DFT results

r²SCAN+D3(BJ) gives neutral fluorine at an interstitial site (F(i)) in monoclinic Mg5VO6 (magnesium vanadium oxide) [#12] (36-atom cell) a net μ_spin per cell of 8 μ_B and a largest on-site spin moment of 2.346 μ_B.

optB86b-vdW predicts that iridium replacing silicon (Ir(Si)) in stishovite (silica) [#136] (1 in 16) has a net μ_spin per cell of 0.999 μ_B and a largest on-site spin moment of 0.593 μ_B.